{"formula": "TaB2 on GaAs(001)", "xc": "r²SCAN with HSE06 band edges", "remark": "this method failed a lab check: a barrier's change between two contacts on one III–V crystal; this method failed a lab check: a barrier's change between two nitrides or other such compounds on Si or Ge", "n-type SBH [eV]": 0.556, "p-type SBH [eV]": 0.669}
{"formula": "cubic Nb3Al2C(110)/cubic HgF2(110)", "xc": "r²SCAN+rVV10 with HSE06 band edges", "remark": "this method failed a lab check: a barrier's change between two metals on one substrate", "n-type SBH [eV]": -0.291, "p-type SBH [eV]": 2.78}
{"formula": "P63/mmc Ti(10-10) on Pm-3m BaZrO3(100)", "xc": "r²SCAN+rVV10 with HSE06 band edges", "remark": "this method failed a lab check: a barrier's change between two metals on one substrate", "n-type SBH [eV]": 1.13, "p-type SBH [eV]": 3.55}
{"formula": "In on Ge(110)", "xc": "r²SCAN with HSE06 band edges", "n-type SBH [eV]": 0.702, "p-type SBH [eV]": -0.0498, "lab value": "In on Ge: Schottky barrier for electrons = 0.64 eV (300 K, n-type)"}
{"formula": "Im-3m Ta(110) on F-43m InAs(110)", "xc": "r²SCAN+rVV10 with HSE06 band edges", "remark": "this method failed a lab check: a barrier's change between two metals on one substrate", "n-type SBH [eV]": -0.314, "p-type SBH [eV]": 0.605}
{"formula": "Na/InAs(110) stack", "xc": "r²SCAN with HSE06 band edges", "remark": "this method failed a lab check: a barrier's change between two contacts on one III–V crystal; this method failed a lab check: a barrier's change between two nitrides or other such compounds on Si or Ge", "n-type SBH [eV]": -0.696, "p-type SBH [eV]": 0.945}
{"formula": "bct In(110)/cubic C(100), fit 3", "xc": "r²SCAN+rVV10 with HSE06 band edges", "remark": "this method failed a lab check: a barrier's change between two metals on one substrate", "n-type SBH [eV]": 4.18, "p-type SBH [eV]": 1.12, "lab value": "In on C (diamond): Schottky barrier for holes = 0.81 eV ((001) face, hydrogen-terminated surface, I-V)"}
{"formula": "orthorhombic TiSi(210)/cubic In2O3(100), fit 2", "xc": "r²SCAN+rVV10 with HSE06 band edges", "remark": "this method failed a lab check: a barrier's change between two metals on one substrate", "n-type SBH [eV]": -0.514, "p-type SBH [eV]": 3.12}
{"formula": "P42/n Nb3Si(110) on Pm-3m Sr3BiN(110), fit 2", "xc": "r²SCAN+rVV10 with HSE06 band edges", "remark": "this method failed a lab check: a barrier's change between two metals on one substrate", "n-type SBH [eV]": -0.344}
{"formula": "Cd(0001) on Al2O3(100) (β-gallia structure)", "xc": "r²SCAN+rVV10 with HSE06 band edges", "n-type SBH [eV]": 2.43}
{"formula": "monolayer GeSe on TiSe2", "xc": "r²SCAN+rVV10 with HSE06 band edges", "remark": "this method failed a lab check: a barrier's change between two contacts, against spectra", "n-type SBH [eV]": 1.76, "p-type SBH [eV]": 0.112}
{"formula": "face-centered cubic Pt(100)/B1 NaI(100)", "xc": "r²SCAN+rVV10 with HSE06 band edges", "remark": "this method failed a lab check: a barrier's change between two metals on one substrate", "n-type SBH [eV]": 1.78, "p-type SBH [eV]": 2.69}
{"formula": "Pd2Si/AlAs(110) stack", "xc": "r²SCAN with HSE06 band edges", "remark": "this method failed a lab check: a barrier's change between two contacts on one III–V crystal; this method failed a lab check: a barrier's change between two nitrides or other such compounds on Si or Ge", "n-type SBH [eV]": 1.03, "p-type SBH [eV]": 0.967}
{"formula": "tetragonal TaAs(103)/cubic HgF2(111)", "xc": "r²SCAN+rVV10 with HSE06 band edges", "remark": "this method failed a lab check: a barrier's change between two metals on one substrate", "n-type SBH [eV]": -0.280, "p-type SBH [eV]": 2.76}
{"formula": "Fm-3m Al(100) on Pnma SrSnO3(010)", "xc": "r²SCAN+rVV10 with HSE06 band edges", "remark": "this method failed a lab check: a barrier's change between two metals on one substrate", "n-type SBH [eV]": -0.0656, "p-type SBH [eV]": 3.64}
{"formula": "Pm-3m TiIr3(111) on P-31m PbSb2O6(11-20)", "xc": "r²SCAN+rVV10 with HSE06 band edges", "remark": "this method failed a lab check: a barrier's change between two metals on one substrate", "n-type SBH [eV]": 0.899, "p-type SBH [eV]": 2.32}
{"formula": "Ca on SiGe(001)", "xc": "r²SCAN with HSE06 band edges", "n-type SBH [eV]": 0.238, "p-type SBH [eV]": 0.797}
{"formula": "Ru/CdS(10-10) stack", "xc": "r²SCAN with HSE06 band edges", "remark": "this method failed a lab check: a barrier's change between two contacts on one III–V crystal; this method failed a lab check: a barrier's change between two nitrides or other such compounds on Si or Ge", "n-type SBH [eV]": -0.0341, "p-type SBH [eV]": 2.20, "lab value": "Ru on CdS: Schottky barrier for electrons = 1.28 eV (in air)"}
{"formula": "hexagonal MgB2(10-11)/cubic SrS(100)", "xc": "r²SCAN+rVV10 with HSE06 band edges", "remark": "this method failed a lab check: a barrier's change between two metals on one substrate", "n-type SBH [eV]": 0.443, "p-type SBH [eV]": 2.97}
{"formula": "α-W(100)/cubic AlSb(100), fit 2", "xc": "r²SCAN+rVV10 with HSE06 band edges", "remark": "this method failed a lab check: a barrier's change between two metals on one substrate", "n-type SBH [eV]": 0.511, "p-type SBH [eV]": 1.04}
{"formula": "cubic Laves phase HfMo2(110)/B1 MgO(100)", "xc": "r²SCAN+rVV10 with HSE06 band edges", "remark": "this method failed a lab check: a barrier's change between two metals on one substrate", "n-type SBH [eV]": 2.03, "p-type SBH [eV]": 4.66}
{"formula": "α-Ti3AlC2(0001)/cubic GaAs(111)B", "xc": "r²SCAN+rVV10 with HSE06 band edges", "remark": "this method failed a lab check: a barrier's change between two metals on one substrate", "n-type SBH [eV]": 0.746, "p-type SBH [eV]": 0.560}
{"formula": "Hf(0001) coating on β-YF3-type YF3(111)", "xc": "r²SCAN+rVV10 with HSE06 band edges", "n-type SBH [eV]": 2.87}
{"formula": "Cu3Au(111)/SnSe monolayer", "xc": "r²SCAN+rVV10 with HSE06 band edges", "remark": "this method failed a lab check: a barrier's change between two contacts, against spectra", "n-type SBH [eV]": 0.805, "p-type SBH [eV]": 0.740}